Computed values

crystal & case & method & remark & ¹⁷O C_Q [MHz] \\
\hline
InGaZnO$_4$ in a low-density amorphous state at 5.53 g/cm³ & O atom (bonded to 1 In, 1 Ga and 2 Zn; 3.89 Å from the defect) at an O vacancy (charge +2; the missing O was bonded to 3 In and 1 Zn; nearest metals In at 2.2 Å, In at 2.4 Å, In at 2.8 Å, In at 3.3 Å and Zn at 3.5 Å) & HSE06 on r²SCAN geometries & such values missed their lab check; a learned potential made the glass; includes a lasting rearrangement of the glass & 4.24 \\